First-principles data

## CHOH(ad) on a Ru(0001) slab preloaded with 1.3 C5H4Et groups per nm², 1.59 nm² surface supercell
rev-vdW-DF2 results
remark: this method missed its lab check on clean surfaces; an adsorbed state may be short-lived; the clean surface's cell may differ in width
change in adsorption energy from the clean surface (positive if weaker): 0.13 eV